First-principles data

When the band of the rock of CH2 bonded to C and N (mixed with the rock of CH3 bonded to C; the lower in wavenumber of 2 such; 2 modes per cell) at the reacting site after the step O-H* + Hf(NEtMe)4 → O-Hf(NEtMe)3* + HNEtMe on OH/H-terminated Ge(100)-(2×1) (one of each per dimer, all OH on the same side of the dimer row) (1.3 nm² cell) is calculated with r2SCAN+rVV10 (remark: not checked against measurements; this method's intensities are noisy on Si and Ge, and weak ones by twofold or more; the product may have lower forms), the integrated IR absorption intensity per cell, polarised along the surface normal is 2.5 km/mol.
We ran PBEsol on the band of the antisymmetric Al-N stretch of N bonded to two Al and Mo (mixed with the skeletal bend at Mo bonded to Cl, N and two O; one mode per cell) at the reacting site after the step MoO2Cl2 → MoO2Cl* + Cl* on bare AlN(10-10) (0.9 nm² cell) (remark: not checked against measurements; the product may have lower forms) and found that its integrated IR absorption intensity per cell, polarised along the surface normal is 0.0 km/mol.